Computed values

DFT (PBEsol) predicts that the (10-10) surface of InSbTe2 [R-3m] (5.1 Å film) has a mean NN distance of 2.870 Å, a slab thickness d between the centres of the outermost atoms of 3.929 Å and a shortest interatomic distance of 2.720 Å. HSE06 hybrid DFT gives a (100) slab of tetragonal HfGeO4 [P-421m] (9.2 Å thin film) a mean NN distance of 1.840 Å, a slab thickness d between the centres of the outermost atoms of 8.947 Å and a shortest interatomic distance of 1.726 Å. DFT (PBEsol) gives a (100) slab of monoclinic KAuCl2 [C2/m] (8.1 Å thin film) a mean NN distance of 2.455 Å and a shortest interatomic distance of 2.247 Å. HSE06 hybrid DFT predicts that the (010) surface of MgCdS2 [Pmc21] (21.1 Å film) has a mean NN distance of 2.457 Å, a slab thickness d between the centres of the outermost atoms of 19.05 Å and a shortest interatomic distance of 2.400 Å. DFT (PBEsol) predicts that a thin film exposing the (11-20) face of YbZnSn (approximately 9 Å thick, with Pb on the outermost Sn sites) has a mean NN distance of 2.816 Å, a distance between the outermost atomic planes of 7.498 Å and a dNN between a substituted site and the rest of the film of 2.780 Å. r2SCAN meta-GGA predicts that a (11-20) slab of trigonal CaScCu2Ge2 [P-3m1] (6.3 Å thin film) has a mean NN distance of 2.564 Å, a slab thickness d between the centres of the outermost atoms of 4.597 Å and a shortest interatomic distance of 2.413 Å. r2SCAN meta-GGA predicts that a (11-20) slab of trigonal WMoCrC3 [P3m1] (8.5 Å thin film) has a mean NN distance of 2.044 Å, a slab thickness d between the centres of the outermost atoms of 7.071 Å and a shortest interatomic distance of 1.886 Å. r2SCAN meta-GGA gives a (100) slab of tetragonal Ba4PBiO [I4mm] (12.8 Å thin film) a mean NN distance of 2.893 Å, a slab thickness d between the centres of the outermost atoms of 10.83 Å and a shortest interatomic distance of 2.523 Å. r2SCAN meta-GGA predicts that a (0001) slab of hexagonal CrRh3 [P63/mmc] (8.4 Å thin film) (remark: doubtful) has a mean NN distance of 2.623 Å, a slab thickness d between the centres of the outermost atoms of 6.402 Å and a shortest interatomic distance of 2.612 Å. r2SCAN meta-GGA predicts that the (001) surface of Y2Pt2In3 [C2/m] (6.8 Å film) has a mean NN distance of 2.847 Å, a slab thickness d between the centres of the outermost atoms of 6.019 Å and a shortest interatomic distance of 2.797 Å. r2SCAN meta-GGA gives a (10-10) slab of hexagonal Ni2AuIn [P6mm] (14.6 Å thin film) a mean NN distance of 2.520 Å, a slab thickness d between the centres of the outermost atoms of 13.14 Å and a shortest interatomic distance of 2.392 Å. r2SCAN meta-GGA gives the (110) surface of V5Mo3 [P4/mmm] (8.5 Å film) a mean NN distance of 2.528 Å, a slab thickness d between the centres of the outermost atoms of 6.447 Å and a shortest interatomic distance of 2.486 Å. r2SCAN meta-GGA gives a (110) slab of tetragonal Cd2OTe [I-42d] (6.1 Å thin film) a mean NN distance of 2.286 Å, a slab thickness d between the centres of the outermost atoms of 5.483 Å and a shortest interatomic distance of 2.094 Å. r2SCAN meta-GGA gives a (10-10) slab of hexagonal Ca3Ag3AsSb2 [P-62m] (12.7 Å thin film) a mean NN distance of 2.875 Å, a slab thickness d between the centres of the outermost atoms of 11.39 Å and a shortest interatomic distance of 2.772 Å. r2SCAN meta-GGA gives a (311) slab of cubic Mg3Ga [Pm-3m] (11.7 Å thin film) a mean NN distance of 2.858 Å, a slab thickness d between the centres of the outermost atoms of 10.31 Å and a shortest interatomic distance of 2.662 Å. r2SCAN meta-GGA predicts that the (010) surface of HfTiNi2 [P21/m] (7.9 Å film) has a mean NN distance of 2.435 Å, a slab thickness d between the centres of the outermost atoms of 5.898 Å and a shortest interatomic distance of 2.372 Å. DFT (PBEsol) predicts that a (001) film of Pb2O3 (about 9 Å thick, with Sn for the outermost Pb) has a mean NN distance of 2.149 Å, a distance between the outermost atomic planes of 7.463 Å and a dNN between a substituted site and the rest of the film of 2.118 Å. r2SCAN meta-GGA gives the (10-10) surface of Ca3N2 [R-3c] (3.5 Å film) a mean NN distance of 2.273 Å, a slab thickness d between the centres of the outermost atoms of 2.505 Å and a shortest interatomic distance of 2.261 Å. r2SCAN meta-GGA gives the (11-20) surface of PtNi2Si3 [R3m] (5.6 Å film) a mean NN distance of 2.278 Å and a shortest interatomic distance of 2.154 Å. r2SCAN meta-GGA predicts that a (100) slab of monoclinic TlAuI6 [C2/m] (21.6 Å thin film) has a mean NN distance of 2.814 Å, a slab thickness d between the centres of the outermost atoms of 20.07 Å and a shortest interatomic distance of 2.579 Å. r2SCAN meta-GGA predicts that a (110) slab of cubic PtCuAl [F-43m] (6.1 Å thin film) has a mean NN distance of 2.465 Å, a slab thickness d between the centres of the outermost atoms of 4.126 Å and a shortest interatomic distance of 2.451 Å. r2SCAN meta-GGA predicts that a (0001) slab of hexagonal TaRu3 [P63/mmc] (4.3 Å thin film) has a mean NN distance of 2.536 Å, a slab thickness d between the centres of the outermost atoms of 2.060 Å and a shortest interatomic distance of 2.536 Å. r2SCAN meta-GGA predicts that the (110) surface of PtIn5 [I4/mcm] (3.5 Å film) has a mean NN distance of 2.781 Å, a slab thickness d between the centres of the outermost atoms of 1.998 Å and a shortest interatomic distance of 2.747 Å. r2SCAN meta-GGA predicts that the (101) surface of CoGe2 [I4/mcm] (7.5 Å film) has a mean NN distance of 2.387 Å, a slab thickness d between the centres of the outermost atoms of 6.160 Å and a shortest interatomic distance of 2.360 Å. r2SCAN meta-GGA predicts that a (110) slab of tetragonal Y5RuIr4 [P4/mmm] (4.8 Å thin film) has a mean NN distance of 2.736 Å, a slab thickness d between the centres of the outermost atoms of 2.758 Å and a shortest interatomic distance of 2.593 Å. r2SCAN meta-GGA gives a (11-20) slab of hexagonal SrAuAg [P-6m2] (9.4 Å thin film) a mean NN distance of 2.907 Å, a slab thickness d between the centres of the outermost atoms of 7.304 Å and a shortest interatomic distance of 2.707 Å. DFT (PBEsol) gives a thin film exposing the (101) face of Ag6Al (~9 Å thick ({771} of the parent cubic lattice), outermost Ag replaced by Zn) a mean NN distance of 2.722 Å, a distance between the outermost atomic planes of 7.786 Å and a dNN between a substituted site and the rest of the film of 2.632 Å. r2SCAN meta-GGA gives a (10-11) slab of rhombohedral Ti2V2W3 [R-3m] (11.2 Å thin film) a mean NN distance of 2.617 Å, a slab thickness d between the centres of the outermost atoms of 10.53 Å and a shortest interatomic distance of 2.580 Å. r2SCAN meta-GGA predicts that a (100) slab of monoclinic CoTe2 [C2/m] (9.6 Å thin film) has a mean NN distance of 2.485 Å, a slab thickness d between the centres of the outermost atoms of 8.233 Å and a shortest interatomic distance of 2.425 Å. HSE06 hybrid DFT predicts that a (100) slab of orthorhombic CdZn4S2Se3 [Imm2] (5.9 Å thin film) has a mean NN distance of 2.378 Å, a slab thickness d between the centres of the outermost atoms of 4.540 Å and a shortest interatomic distance of 2.301 Å. HSE06 hybrid DFT gives a (010) slab of monoclinic MgCd2STe2 [Cm] (11.0 Å thin film) a mean NN distance of 2.574 Å, a slab thickness d between the centres of the outermost atoms of 9.523 Å and a shortest interatomic distance of 2.365 Å. r2SCAN meta-GGA gives the (110) surface of NbV2Mo [P4/mmm] (6.5 Å film) a mean NN distance of 2.619 Å, a slab thickness d between the centres of the outermost atoms of 4.532 Å and a shortest interatomic distance of 2.565 Å.